[HSE] Se5 Te2 Zn7 (space group R3m), neutral selenium self-interstitial, calculated in a cell of 42 atoms: calculated widest band gap in the vicinity of the Fermi level = 1.539 eV, calculated ε(lowest unoccupied) − ε(highest occupied) = 1.539 eV
[rVV10] In1 S3 Sc1 (space group Cc), substitutional antimony impurity at the sulfur site (next to 2 In and 1 Sc), 1/18 substitution (remark: doubtful): calculated widest band gap in the vicinity of the Fermi level = 0.301 eV